Calculated properties

Task: estimate the GGA-PBE result for RbLaHf2S6 [P4/mmm].
Answer: volume per atom 24.3 Å^3/atom

Task: estimate the r²SCAN result for hexagonal MnSe [P6_3/mmc] (under uniaxial strain of +0.5% in the [0001] direction).
Answer: maximum spin magnetic moment on a single atom 4.221 Bohr magnetons, total energy per atom referenced to zero strain 0.068 meV/atom and tension-positive uniaxial stress 0.571 GPa

Task: estimate the GLLB-SC result for PbCl2-type SnCl2.
Answer: hole eff. mass (directional harmonic avg.) 1.306 m_e

Task: estimate the HSE result for a sheet of WTe2.
Answer: calculated minimum vertical band gap 1.495 eV

Task: estimate the GGA-PBE result for MgCdPb2O4 [Pm] (+1.8% shear strain between [001] and [010]).
Answer: mean nearest-neighbour distance 2.104 Å, minimum first-shell distance around O 1.941 Å and maximum first-shell bond length around oxygen 2.364 Å

Q: What does GFN1-xTB (tight binding) give for monoclinic Al6P4SbAs [Cm]?
A: The shear modulus (VRH average) is 32.92 GPa, the E_Hill is 85.32 GPa, the Poisson's ratio (Hill) is 0.296, the theoretical Vickers hardness (Hv, empirical model) is 4.971 GPa, the longitudinal sound speed in the polycrystalline material is 6.091 km/s and the polycrystalline transverse sound velocity is 3.279 km/s.

Q: What does MACE-MPA-0 (machine-learned potential) give for orthorhombic InGa2As3 [Imm2] (remark: without LO-TO splitting)?
A: The highest optical phonon frequency at Γ is 243 cm-1.

Task: estimate the LDA result for tetragonal VZrC2 [P4/mmm] (in the HfZrC2 lattice).
Answer: electronic density of states near the Fermi level (within about 0.2 eV) 0.612 states/eV per atom, ⟨vF⟩ 3.333 10⁵ m/s and maximum spin magnetic moment on a single atom 0.000 Bohr magnetons

Task: estimate the LDA result for tetragonal ZnSbAsO [P4/nmm] (pressure: 3 GPa).
Answer: volume per atom 16.0 Å^3/atom

Q: What does PET-MAD-S 1.6 (machine-learned potential) give for trigonal InAlPSb [P3m1]?
A: The min. optical phonon freq. at Γ (imag. as negative) is 50.69 cm-1.

Task: estimate the revPBE result for H2CdGeO4 [Pm].
Answer: effective mass of electrons 0.26 m_e

Task: estimate the r²SCAN result for orthorhombic NaSrTa2O6 [Cmmm].
Answer: electronic density of states near the Fermi level (within about 0.2 eV) 0.176 states/eV per atom

Task: estimate the GGA-PBEsol result for trigonal YGaN2 [P3m1] (remark: doubtful).
Answer: low-frequency dielectric constant 14.3

Task: estimate the LDA result for tetragonal ReMoO6 [P4/mmm] ((001) plane strained biaxially by +2%, remaining dimensions unchanged).
Answer: mean nearest-neighbour distance 1.875 Å

Q: What does GGA-PBEsol give for orthorhombic Mg3Zn2Se5 [Immm]?
A: The bulk modulus B is 71 GPa.

Q: What does MS2 give for V6PN2 [P-31m] (P-31m order with 67% unlike pairs) (remark: doubtful: it includes the strain energy of another functional's geometry)?
A: The total-energy difference E − E(ordered P312) is -19.94 meV/atom.

Task: estimate the GGA-PBE result for hexagonal ZrWSi2 [P-6m2].
Answer: volume per atom 17.5 Å^3/atom

Task: estimate the GGA-PBEsol result for trigonal WSiC2 [P3m1] (under biaxial strain of +2.25% in the (0001) plane).
Answer: min. optical phonon freq. at Γ (imag. as negative) 151.5 cm-1

Task: estimate the LDA result for rock-salt SnSe [Fm-3m] (+0.75% uniaxial strain along [001]).
Answer: total energy per atom referenced to zero strain 0.720 meV/atom and tension-positive uniaxial stress 1.151 GPa

Q: What does GGA-PBEsol give for CdIn2SnSb4 [Cm] (+0.75% biaxial strain in the (001) plane)?
A: The a-axis lattice constant is 15.37 Å, the unit cell dimension b is 4.644 Å, the length of lattice vector c is 7.924 Å, the volumetric mass density is 5.659 g/cm^3, the mean nearest-neighbour distance is 2.809 Å and the minimum first-shell distance around Cd is 2.777 Å.

Q: What does TPSS give for monoclinic Nb2TiRuO8 [P2/m]?
A: The electronic density of states near the Fermi level (within about 0.4 eV) is 0.334 states/eV per atom, the spin polarization around the Fermi energy is -21.52 % and the maximum spin magnetic moment on a single atom is 0.486 Bohr magnetons.

Q: What does GGA-PBEsol give for Pt3NiGeSi3 [Pm] (+2% uniaxial strain along [100])?
A: The a-axis lattice constant is 5.599 Å, the unit cell dimension b is 3.533 Å, the length of lattice vector c is 5.878 Å, the volumetric mass density is 11.44 g/cm^3, the mean nearest-neighbour distance is 2.384 Å and the minimum first-shell distance around Ge is 2.385 Å.

Q: What does HSE06@PBE give for GaAlN2 [P3m1] (-1.5% biaxial strain in the (0001) plane)?
A: The calculated minimum vertical band gap is 4.069 eV.

Task: estimate the PET-OMAD-S (machine-learned potential) result for monoclinic ScGa3O6 [Cm] (under biaxial strain of +2% in the (001) plane).
Answer: total energy per atom referenced to zero strain 5.028 meV/atom and mean biaxial stress (tension positive) 4.011 GPa